Calculations on the Pt-Cu compound Pt3Cu2 (P-3m1) with MEAM (force field) yield an elastic stiffness c44 of 45.47 GPa, a ν_H of 0.374, a polycrystalline longitudinal elastic wave velocity v_l of 4.132 km s⁻¹, a transverse elastic wave velocity in the polycrystal of 1.853 km s⁻¹ and a θ_D from the mean sound velocity of 257.6 K.